First-principles data

Ti5TaPt6 in Cmmm by DFT (PBEsol) => electronic DOS in a window of about ±0.4 eV centered on the Fermi energy 0.884 states/eV per atom